First-principles data

* α-cristobalite SiO2(101) with 4.9 single silanols per nm², O atom (in Cl3GeH2HfO3; bonded to Ge and Hf) of the adsorbed product of the step Ge-O-H* + HfCl4 → Ge-O-HfCl3* + HCl (earlier: GeCl4 binds at O-H and loses Cl as HCl, then H2O replaces the grafted group's Cl with OH, releasing HCl (three times)), coverage 0.61 per nm²: HSE06 ΔSCF on r2SCAN+rVV10 geometries (remark: its lab check passed, but had no case like this; the product may have lower forms) O 1s BE (vs. E_vac of the adsorbate-free surface, one-point calibration to experiment) 536.98 eV, O 1s binding energy shift relative to the substrate peak -0.98 eV
* gaseous dimethyl ether (Me2O), O atom (bonded to 2 C), isolated molecule: PBEsol ΔSCF on r2SCAN+rVV10 geometries O 1s BE (vs. E_vac, one-point calibration to experiment) 538.78 eV, ΔEB(O 1s) relative to O bound to 2 H in H2O(g) -1.12 eV
* Ir(111) surface with a 1/4 ML (2×2) oxygen overlayer in fcc hollow sites, O atom (bonded to Ru, and to Ir of the surface; one of 3 alike) of intact adsorbed RuO4, coverage 0.98 per nm²: r2SCAN ΔSCF on r2SCAN+rVV10 geometries (remark: its lab check passed, but had no case like this; a bond of the surface opens) EB(O 1s) (EF = 0, calibrated to one experimental line) 529.59 eV
* α-Al2O3 (0001) (hydroxylated, bridging OH: 15.3 nm⁻²), surface O atom (bonded to H and 2 Al, and to Hf of the adsorbate; donating 2 H bonds to O; level with the adsorbate-free surface's top heavy atom; one of 3 alike) beside intact adsorbed HfI4, coverage 0.73 per nm²: PBEsol ΔSCF on r2SCAN+rVV10 geometries (remark: its lab check passed, but had no case like this) O 1s BE (vs. E_vac of the adsorbate-free surface, one-point calibration to experiment) 536.11 eV, O 1s binding energy shift relative to the substrate peak 1.77 eV